## F-decorated O vacancy near the interface of amorphous HfO2 on amorphous InGa3Zn2O8, distance from interface 1 into the amorphous InGa3Zn2O8: 6.3 Å
r2SCAN results
remark: one site in one model; a nearby site is lower; a lower state of another sort isn't counted; a lower structure may be missing; includes a wider rearrangement of the stack; not checked against measurements
energy to release F to an interstitial site 5.4 Å into amorphous InGa3Zn2O8, Fermi level at the VBM of amorphous InGa3Zn2O8: 3.06 eV